Within DFT-HSE06, rhombohedral DyAlCO (space group R-3m) (remark: 4f levels left out) is found to have a calculated electronic band gap of 2.61 eV.
monoclinic Sc5S7 (space group C2/m) was studied in DFT-PBEsol, where its mass density equals 3.34 g/cc, its decomposition energy (negative if stable) equals 37 meV per atom and its electronic density of states at the Fermi level N(E_F) equals 0.22 per eV per atom.
trigonal TaNb2VTe8 (space group P-3m1) was studied in r²SCAN, for the best-conducting or the mean polarisation (remark: above a zero of ε1 at 0.93 eV that is too damped to count), where its lowest plasmon energy for the electric field along the most conductive direction or averaged over directions equals 17.91 eV.
Sc5Co4Ag (space group P4/mmm) was studied in DFT-r2SCAN, where its mass density equals 5.74 g/cc, its decomposition energy (negative if stable) equals 2 meV per atom, its cohesive energy equals 4.50 eV per atom and its electronic density of states at the Fermi level N(E_F) equals 0.36 per eV per atom.
Within DFT-r2SCAN, hexagonal Li5Ni3N3 (space group P-62m) is found to have an average volume per atom of 11.4 Å3/atom.
cubic Y3Au3Sb4 (space group I-43d) was studied in r²SCAN0, where its calculated E_g^dir equals 1.78 eV, its calculated E_g^SOC equals 1.58 eV, its mass density equals 9.30 g/cc and its decomposition energy (negative if stable) equals -60 meV per atom. Measurements on Y3Au3Sb4 (I-43d) find a density of 9.35 g/cm³ (directly measured density).
NiAs-type titanium monoantimonide was studied in DFT (LDA), where its mass density equals 6.79 g/cc, its decomposition energy (negative if stable) equals 51 meV per atom and its electronic density of states at the Fermi level N(E_F) equals 0.93 per eV per atom.
Within DFT-HSE06, triclinic Ca4ZrN4 (space group P-1) is found to have a calculated electronic band gap of 2.16 eV.
orthorhombic InAlSeS2 (space group Cmc2_1) was studied in DFT-r2SCAN, where its effective mass of electrons equals 0.45 m_0.
Within r²SCANh, triclinic BaSc2(SO3)4 (space group P-1) is found to have an average volume per atom of 14.8 Å3/atom.
Within DD-r²SCANH with spin-orbit coupling, monoclinic AgMgInSe3 (space group Cm) is found to have a DD-r2SCANH minimum direct gap minus fundamental gap of 0.02 eV.
Sn4SbTe7 (space group P-3m1) was studied in r²SCAN+rVV10, where its G-modulus equals 10 GPa and its Young modulus equals 27 GPa.
Cs3Te2Se2 (space group P-1) was studied in G0W0 from r²SCAN, where its τ_e at 2 eV (G₀W₀) equals 3.3 fs, its electron λ_inel (2 eV, G₀W₀) equals 0.8 nm, its electron λ_inel (5 eV, G₀W₀) equals 0.94 nm, its G0W0 hole lifetime at 2 eV equals 1.4 fs and its G0W0 hole inelastic mean free path at 2 eV equals 0.3 nm.
Within DFT-r2SCAN, the trigonal PbBAsO5 (2-1-11) surface (space group P3_1) is found to have a specific surface energy of 0.57 J m⁻².
Within G0W0 from r²SCAN, gamma-molybdenum monocarbide (space group P-6m2) is found to have a τ_e at 2 eV (G₀W₀) of 12.6 fs, an electron λ_inel (2 eV, G₀W₀) of 8.4 nm, an electron λ_inel (5 eV, G₀W₀) of 1.6 nm, a G0W0 hole lifetime at 2 eV of 11.4 fs and a G0W0 hole inelastic mean free path at 2 eV of 4.4 nm.
Within G0W0 with spin-orbit coupling, orthorhombic Ta2AsO6F (space group Imma) is found to have a calculated electronic band gap of 2.99 eV.